Task: estimate the r²SCAN result for tetragonal MgAgVO4 (space group #82).
Answer: crystal density 3.830 g/cc, average distance from each atom to its closest neighbor 1.840 angstrom, a 4.925 angstrom, lattice parameter c 8.833 angstrom and mean bond length between the Mg site and its 4 nearest neighbours 1.941 angstrom

Q: What does r²SCAN give for YNiB2 (space group Amm2)?
A: The crystal density is 5.154 g/cc, the average distance from each atom to its closest neighbor is 1.967 angstrom, the a is 3.828 angstrom, the b-axis length is 4.791 angstrom, the lattice parameter c is 5.945 angstrom and the average distance from the B site to the atoms in its nearest-neighbour shell is 1.609 angstrom.